First-principles data

Formula & Case & Theory & Remark & Surface stress f$_{xx}$ (x along the 7.18 Å cell edge, tensile > 0) [N/m] & Tension-positive surface stress at right angles to the cell's 7.18 Å side [N/m] & Absolute shear surface stress along the 7.18 Å lattice vector [N/m] \\
\hline
freestanding Hf$_{0.5}$Zr$_{0.5}$O$_{2}$ membrane with (111) faces and 4 cation layers, derived from the centrosymmetric Pbcn polymorph & clean slab, Hf and Zr on alternating planes, indexed to a 4.9 × 5.7 × 5.2 Å bulk cell & r2SCAN+rVV10 & not checked against measurements; it may have no barrier to the lower form; only metastable & 1.82 & 1.65 & 0.58 \\